Calculated properties

With HSE, we obtain for MgCdZn2Te4 (I-42m, #121) a theoretical largest energy gap near the Fermi level of 2.155 eV and a theoretical electronic gap between occupied and empty levels of 2.155 eV.
Calculations on ZrPd14Bi (P4/mmm, #123) with r2SCAN+D3(BJ)+SOC yield a density of states within about 0.4 eV of the Fermi energy of 0.934 states/eV per atom.
With HSE06+D3, we obtain for Bi4Sb2Se4S2Te3 (P-1, #2) an electron effective mass of 0.16 m_0.
Calculations on CrRh3 (Pm-3m, #221) with GGA-PBEsol yield a density of states within about 0.2 eV of the Fermi energy of 0.910 states/eV per atom, a mean Fermi speed of 4.958 10⁵ m/s, a spin polarisation near the Fermi level of 39.12 % and a maximum local spin moment of 1.682 Bohr magnetons.
Calculations on a neutral Ir vacancy (V_Ir) (site 3 of 3) in Ir3NiSi2 (P-4m2, #115) (relative to the pure elements, supercell of 24 atoms) with GGA-PBEsol yield a formation energy E_f of 1.87 eV.
With GAM, we obtain for the (10-11) surface of CaMg6Zn6 (P6/mmm, #191) (slab thickness = 8.4 Å) (remark: doubtful: it includes the strain energy of another functional's geometry) a surface formation energy of 1.06 J/m².
With r2SCAN+rVV10, we obtain for PbCdSn2Te4 (C2/m) an average volume per atom of 31.3 Å³ per atom.
Calculations on a neutral W vacancy (V_W) (next to 2 S and 4 Se) in Nb2W2S3Se5 (Pm, #6) (24-atom host supercell) with rVV10 yield a density of states within about 0.4 eV of the Fermi energy of 0.401 states/eV per atom.
With GW (G0W0 from r2SCAN), we obtain for the (100) surface of ordered Mg0.5Zn0.5O (Pmma, #51) (slab thickness = 10.6 Å) a theoretical energy gap of 4.89 eV. Measurements on Mg0.5Zn0.5O (alloy) find a band gap of 4.5 eV (film).
With r²SCAN, we obtain for the (001) surface of NbGa (I41/amd, #141) (slab thickness = 19.7 Å) a theoretical energy gap of 0.00 eV.
With HSE, we obtain for the (110) surface of WNi2 (Immm) (6.4 Å film) a density of states within about 0.2 eV of the Fermi energy of 0.457 states/eV per atom.
With HSE, we obtain for a neutral Au antisite on the Rh site (Au_Rh) in La2Rh2Au (Cmmm, #65) (25-atom host supercell) a density of states within about 0.4 eV of the Fermi energy of 0.520 states/eV per atom.